Simulation summary

According to DFT-r2SCAN, Ti<sub>3</sub>In (space group #223) has a reflectance at a wavelength of 450 nm of 52 %, a reflectance at a wavelength of 550 nm of 57 %, a reflectance at a wavelength of 633 nm of 62 % and a reflectance at a wavelength of 650 nm of 62 %.